Simulation summary

formula & case & theory & remark & result \\
\hline
amorphous Ta$_{2}$O$_{5}$ with 4.7 OH/nm² & reaction O-AlEt2* + H2O → O-AlEt(OH)* + C2H6 (co-reactant's ligand exchange; following O-H* + AlEt3 → O-AlEt2* + C2H6; the grafted Al is bonded to one O and one OH of the surface), 1.27 nm² cell & rev-vdW-DF2//r2SCAN+rVV10 & not checked against measurements; one patch of a glass that a learned potential made & adsorption energy before reaction (negative if bound) -0.75 eV; reaction energy (from the separated reactants to the separated products) -1.42 eV; reaction energy (from the separated reactants to the adsorbed products, before desorption) -1.74 eV; desorption energy of the gaseous product 0.32 eV \\
diamond(100)-(2×1):F, one F per dimer carbon atom & etch step (*C)2(*CF)CF + HF(g) → (*C)(*CF)CF2 + *CH (HF breaking the C-C back bond), 1.01 nm² cell & r2SCAN+rVV10 & not checked against measurements & adsorption energy before reaction (negative if bound) -0.12 eV; reaction energy (from the separated reactants to the product) 4.50 eV \\
α-cristobalite SiO$_{2}$(101) surface with a single-silanol density of 4.9 nm⁻² & reaction O-H* + SbI3 → O-SbI2* + HI (first ligand exchange), 1.63 nm² cell & HSE06-D3(BJ)//r2SCAN+rVV10 & not checked against measurements & adsorption energy before reaction (negative if bound) -1.03 eV; reaction energy (from the separated reactants to the separated products) 0.31 eV; reaction energy (from the separated reactants to the separated products, at the best site found) 0.14 eV; reaction energy (from the separated reactants to the adsorbed products, before desorption) -0.18 eV; desorption energy of the gaseous product 0.49 eV \\
amorphous AlOF & ligand transfer F* + Ga(NMe2)3 → NMe2* + GaF(NMe2)2, which hands NMe2 to a top Al atom (originally bonded to 4 F and 2 O), 1.39 nm² cell & rev-vdW-DF2//r2SCAN+rVV10 & not checked against measurements; one site of one small amorphous model; the starting site has a lower form & adsorption energy before reaction (negative if bound) -3.06 eV; reaction energy (from the separated reactants to the separated products) 0.01 eV; reaction energy (from the separated reactants to the adsorbed products, before desorption) -1.75 eV; desorption energy of the gaseous product 1.76 eV \\
Si(100)-(2×1), with one I on each dimer atom & etch step (*Si)2(*SiI)SiI + HF(g) → (*Si)2(*SiI)SiF + HI(g) (HF replacing I), 1.18 nm² cell & RPBE//r2SCAN+rVV10 & not checked against measurements; includes the strain of a crowded layer & adsorption energy before reaction (negative if bound) -0.06 eV; reaction energy (from the separated reactants to the separated products) -0.81 eV; reaction energy (from the separated reactants to the adsorbed products, before desorption) -0.78 eV; desorption energy of the gaseous product -0.03 eV \\
(100) facet of HfF$_{4}$ & ligand transfer F* + HBr → Br* + HF, which hands Br to a top Hf atom (originally bonded to 6 F), 1.52 nm² cell & ωB97M-V//r2SCAN+rVV10 & not checked against measurements & adsorption energy before reaction (negative if bound) -0.64 eV; reaction energy (from the separated reactants to the separated products) 0.23 eV; reaction energy (from the separated reactants to the adsorbed products, before desorption) -0.25 eV; desorption energy of the gaseous product 0.48 eV \\
bare RuO$_{2}$(110) surface & reaction MeOH → OMe* + H* (dissociative adsorption), 1.18 nm² cell & r2SCAN+rVV10 & not checked against measurements; r2SCAN+rVV10's magnetism here may be an artefact & adsorption energy before reaction (negative if bound) -1.69 eV; reaction energy (from the separated reactants to the product) -1.88 eV \\
bare germanium (001) wafer surface, 2×1 reconstructed & reaction SnCl2(g) → SnCl2* (addition to dangling bonds; the Sn atom bridges the two sites) at the two atoms of one dimer (bare Ge and bare Ge), 2.56 nm² cell & HSE06-D3(BJ)//r2SCAN+rVV10 & not checked against measurements; one of the step's bonds has already formed & adsorption energy before reaction (negative if bound) -1.09 eV \\
fluorinated anatase TiO2(001), with 4.7 terminal F per nm² & etch step *TiF + HCl(g) → *TiF-Cl + H (on 1 O) (HCl splitting its H-Cl bond), 1.28 nm² cell & rev-vdW-DF2//r2SCAN+rVV10 & not checked against measurements & adsorption energy before reaction (negative if bound) -0.32 eV; reaction energy (from the separated reactants to the product) -0.59 eV \\
pristine Ni(111) surface & reaction Ti(NMe2)4 → Ti(NMe2)3* + NMe2* (dissociative adsorption), 0.83 nm² cell & RPBE//r2SCAN+rVV10 & not checked against measurements & adsorption energy before reaction (negative if bound) 1.39 eV; reaction energy (from the separated reactants to the product) 1.45 eV; reaction energy (from the separated reactants to the product, at the best site found) 1.22 eV \\
5-fold site on the GaF$_{3}$(01$\bar{1}$2) surface & ligand transfer F* + HCOOH → HCOO* + HF, which hands HCOO to a top Ga atom (originally bonded to 5 F), 2.01 nm² cell & ωB97M-V//r2SCAN+rVV10 & not checked against measurements & adsorption energy before reaction (negative if bound) -1.90 eV; reaction energy (from the separated reactants to the separated products) -1.15 eV; reaction energy (from the separated reactants to the adsorbed products, before desorption) -2.47 eV; desorption energy of the gaseous product 1.32 eV \\
β-Si$_{3}$N$_{4}$(0001) with a mixed termination of 6.0 OH nm⁻² and 6.0 NH nm⁻² & etch step (*N)2SiF2 + HCl(g) → (*N)SiClF2 + *NH (HCl breaking the Si-N back bond; once the site has reacted with 1 HF; the site also has a dative bond to *NH2), 1.50 nm² cell & HSE06-D3(BJ)//r2SCAN+rVV10 & not checked against measurements; a proton is already shared or passed in the adsorbed state; other bonds change too; the surface is metastable, as it has a lower form & adsorption energy before reaction (negative if bound) -0.65 eV \\
(01$\bar{1}$2) facet of InF$_{3}$ & ligand transfer F* + B(CH3)3 → CH3* + BF(CH3)2, which hands CH3 to a top In atom (originally bonded to 6 F), 1.17 nm² cell & r2SCAN+rVV10 & not checked against measurements & adsorption energy before reaction (negative if bound) -0.43 eV; reaction energy (from the separated reactants to the separated products) 0.05 eV; reaction energy (from the separated reactants to the adsorbed products, before desorption) -0.73 eV; desorption energy of the gaseous product 0.78 eV \\
AlN(10-10), with one OH on each top Al and one H on each top N & etch step *Al + *NH2 + HCl(g) → *Al-Cl + NH3(g) (HCl turning NH2 into NH3; once the site has reacted with 1 HCl), 0.93 nm² cell & rev-vdW-DF2//r2SCAN+rVV10 & not checked against measurements; the surface is metastable, as it has a lower form & adsorption energy before reaction (negative if bound) -0.44 eV \\
hydroxylated rutile-SnO$_{2}$(110) carrying 4.7 terminal OH nm⁻² and 4.7 bridging OH nm⁻² & reaction O-H* + Sn(hmds)2 → O-Sn(hmds)* + SiMe3(NHSiMe3) (first ligand exchange; hmds = bis(trimethylsilyl)amido), 1.29 nm² cell & rev-vdW-DF2//r2SCAN+rVV10 & not checked against measurements; sensitive to the slab's thickness & adsorption energy before reaction (negative if bound) -1.13 eV; reaction energy (from the separated reactants to the separated products, at the best site found) -1.47 eV \\
hydroxylated monoclinic-phase ZrO$_{2}$(001) at 7.5 bridging OH per nm² & reaction O-Ti(OiPr)3* + H2O → O-Ti(OH)(OiPr)2* + iPrOH (co-reactant's ligand exchange; following O-H* + Ti(OiPr)4 → O-Ti(OiPr)3* + iPrOH; the grafted Ti is bonded to two O and one OH of the surface), 1.07 nm² cell & RPBE//r2SCAN+rVV10 & not checked against measurements & adsorption energy before reaction (negative if bound) -0.32 eV; reaction energy (from the separated reactants to the separated products) -0.16 eV; reaction energy (from the separated reactants to the adsorbed products, before desorption) 0.14 eV; desorption energy of the gaseous product -0.30 eV \\